Computed values

Formula	Symmetry	Method	Enthalpy of formation [eV per atom]
Ni2InSb	Immm	PBE	0.0